First-principles data

Within GGA-PBEsol, L21 AlCo$_{2}$Ta (under biaxial strain of +2% in the (110) plane) is found to have a magnetic moment of 0.5 μ_B/atom. When unstrained AlCo2Ta (L2_1, Fm-3m) is measured, the saturation moment per atom is 0.375 μB.
ordered Mg$_{0.5}$Cd$_{0.5}$Zn$_{2}$Rh$_{4}$Sn in I4/mmm was studied in GGA-PBEsol, where its elastic constant C$_{33}$ equals 249.1 GPa, its elastic constant C$_{44}$ equals 99.71 GPa, its isotropic Poisson ratio (VRH) equals 0.313, its longitudinal wave speed c$_{L}$ in a polycrystal equals 5.216 km s⁻¹, its aggregate shear-wave velocity V$_{S}$ equals 2.723 km s⁻¹ and its θ$_{D}$ from elastic constants equals 372.4 K.
Within HSE, NaLiBeGeSe4 in I-4 (+0.5% uniaxial strain along [001]) is found to have a calculated band gap of 3.1 eV.
Within GGA-PBEsol, GaMn$_{4}$Ge$_{3}$ in R3 (under biaxial strain of +1.2% in the (10$\bar{1}$0) plane) is found to have a mean density of states in a window of roughly ±0.2 eV centred on E$_{F}$ of 0.774 states/eV per atom, a spin polarization ratio near the Fermi energy of 15.55 %, a largest on-site spin moment of 1.826 Bohr magnetons, a strain energy of 2.068 meV/atom and an average in-plane stress (tensile positive) of 2.626 GPa.
Within rVV10, WPbSSe$_{3}$ in Pm is found to have an atomic volume of 26 Å3/atom.
Within HSE, K$_{2}$CsAsO$_{4}$ in I$\bar{4}$2m (uniaxially strained by -1% along [110]) is found to have an a of 6.394 Å, a c lattice constant of 8.068 Å, a crystal density of 3.524 g/cc, a mean distance to the closest neighbouring atom of 2.128 Å, a minimum first-shell distance around Cs of 3.234 Å and a maximum first-shell bond length around cesium of 3.390 Å.
CuMoNbTi in Pmmm was studied in BLYP, where its mean density of states in a window of roughly ±0.4 eV centred on E$_{F}$ equals 0.882 states/eV per atom.
Within rVV10, C$_{50}$H$_{60}$N$_{4}$S$_{2}$ in P$\bar{1}$ (P = 2 GPa) (remark: doubtful: the cell isn't fully relaxed; without LO-TO splitting) is found to have a highest optical phonon frequency at Γ of 3146 cm⁻¹.
Within MACE-MPA-0 (machine-learned potential), Co$_{4}$MoTi$_{5}$ in P4/mmm is found to have a formation enthalpy of -0.3 eV/atom.
Within MACE-MPA-0 (machine-learned potential), ordered Mg$_{0.5}$Hg$_{0.5}$SnAs$_{2}$ in I$\bar{4}$ is found to have a lowest zone-center optical phonon frequency (negative if imaginary) of 19.60 cm⁻¹.
ordered AlP$_{0.4}$As$_{0.2}$Sb$_{0.4}$ in R3m (ordered R3m structure with 43% unlike-atom pairs) was studied in HSE, where its atomic volume equals 24 Å3/atom.
AgAu$_{8}$ in I4/mmm (uniaxial [110] strain of +1%, laterally clamped) was studied in GGA-PBEsol (remark: doubtful), where its mean density of states in a window of roughly ±0.2 eV centred on E$_{F}$ equals 0.253 states/eV per atom.
Within EAM (force field), CoFe$_{3}$ in Cmmm is found to have an atomic volume of 12 Å3/atom.
Within GGA-PBEsol, NbWMo6 in P4/mmm (remark: doubtful: two programs disagree under PBEsol) is found to have an imaginary part of the refractive index at 589 nm of 3.817 and an imaginary part of the refractive index at 193 nm of 3.158.
Mo$_{5}$Cr$_{3}$ in Im$\bar{3}$m was studied in GGA-PBEsol, where its atomic volume equals 14 Å3/atom.
Re2Sn3Te10 in P-3m1 was studied in HSE (remark: doubtful: it includes the strain energy of another functional's geometry), where its formation enthalpy equals 0.1 eV/atom.